DFT (LDA) predicts that Mo2VReS8 (Pmm2) (under biaxial strain of +2% in the (010) plane) has a density of states within about 0.4 eV of the Fermi level of 0.358 states/eV per atom, an energy relative to the unstrained cell of 9.329 meV/atom and a mean in-plane stress, positive in tension of 4.639 GPa.